DFT results

AgAuTe (space group Fddd, No. 70); PBE+D3(BJ); density of electronic states g(E) within roughly 0.4 eV on either side of the Fermi level: 0.093 states/eV per atom
TaSiC2 (space group P3m1, No. 156); PBE; density of electronic states g(E) within roughly 0.4 eV on either side of the Fermi level: 0.297 states/eV per atom
antimony (space group R-3m, No. 166); r2SCAN+D4 (remark: doubtful); density of electronic states g(E) within roughly 0.4 eV on either side of the Fermi level: 0.406 states/eV per atom; total-energy difference E − E_R-3m: 9.17 meV/atom
W2MoCrC4 (space group Pmm2), Pmm2 order with 44% unlike pairs; LDA; density of electronic states g(E) within roughly 0.4 eV on either side of the Fermi level: 0.251 states/eV per atom
PdRuFe4 (space group Cmme, No. 67); PBE; density of electronic states g(E) within roughly 0.4 eV on either side of the Fermi level: 0.983 states/eV per atom; spin polarization near the Fermi level: -15.41 %; highest spin moment of any atom: 2.741 μ_B
palladium silicide (space group Pnnm, No. 58), at 15 GPa; WC; density of electronic states g(E) within roughly 0.4 eV on either side of the Fermi level: 0.322 states/eV per atom
Mo3VS7Se (space group Cm); GFN1-xTB (tight binding); density of electronic states g(E) within roughly 0.4 eV on either side of the Fermi level: 0.409 states/eV per atom
PtAl (space group P4/mmm, No. 123), same cell size and shape as PtFe; PBEsol; density of electronic states g(E) within roughly 0.4 eV on either side of the Fermi level: 0.258 states/eV per atom
PtBiSb (space group R3); r2SCAN; density of electronic states g(E) within roughly 0.4 eV on either side of the Fermi level: 0.239 states/eV per atom
WCo3 (space group Pmmm), no spin; r2SCAN; density of electronic states g(E) within roughly 0.4 eV on either side of the Fermi level: 1.259 states/eV per atom
RuIrO4 (space group P2_1/c, No. 14), -1.5% (001) biaxial strain; r2SCAN; density of electronic states g(E) within roughly 0.4 eV on either side of the Fermi level: 0.543 states/eV per atom; strain energy Es: 7.403 meV/atom; average in-plane normal stress (+ tensile, − compressive): -8.055 GPa
FeCoB (space group Amm2), +3% uniaxial strain along [100]; LAK; density of electronic states g(E) within roughly 0.4 eV on either side of the Fermi level: 0.554 states/eV per atom; spin polarization near the Fermi level: -47.58 %; highest spin moment of any atom: 2.981 μ_B
WMoSe2Te2 (space group P2_1/m, No. 11), uniaxial strain ε = +2.25% along [100]; LDA; density of electronic states g(E) within roughly 0.4 eV on either side of the Fermi level: 0.350 states/eV per atom
LiNbSO (space group Pmm2, No. 25); PBEsol; density of electronic states g(E) within roughly 0.4 eV on either side of the Fermi level: 0.354 states/eV per atom
Pt4Bi7Sb (space group R3, No. 146); PBE; density of electronic states g(E) within roughly 0.4 eV on either side of the Fermi level: 0.388 states/eV per atom
Mo3Nb3CN5 (space group P4mm, No. 99), same cell size and shape as Ta3Nb3CN5; AM05; density of electronic states g(E) within roughly 0.4 eV on either side of the Fermi level: 0.466 states/eV per atom